When an O atom (bonded to 2 Ga and 1 Zn; 2.77 Å from the defect) at interstitial H (charge +1; as a hydroxyl; nearest metals Zn at 2.3 Å, Ga at 2.4 Å, Zn at 2.5 Å, Ga at 2.7 Å and Ga at 3.2 Å) in amorphous Ga-Zn-O with Ga:Zn = 2:1 is calculated with HSE06 on r²SCAN geometries (remark: such values missed their lab check; a learned potential made the glass; includes a lasting rearrangement of the glass), the ¹⁷O C_Q is 5.69 MHz. When an O atom (bonded to 1 In and 3 Zn; 2.25 Å from the defect) at interstitial H (charge +1; as a hydroxyl; nearest metals Zn at 2.5 Å, Zn at 2.6 Å, Zn at 2.6 Å, Zn at 2.7 Å and Zn at 2.9 Å) in amorphous In-Zn oxide (In:Zn = 1:2) is calculated with DFT (r2SCAN) (remark: such values missed their lab check; a learned potential made the glass; the sign means little, as η is near 1), the ¹⁷O C_Q is -2.19 MHz and the η$_Q$ is 1.